With r2SCAN, we obtain for a (100) slab of PdK₂As₂ in Cmcm (atoms: as cut) an ionization potential (semilocal DFT) of 3.79 eV and an electron affinity at the semilocal level of 2.82 eV.
With r2SCAN, we obtain for a (001) slab of HgMg₂F₆ in C2/m an ionization potential (semilocal DFT) of 8.41 eV and an electron affinity at the semilocal level of 5.14 eV.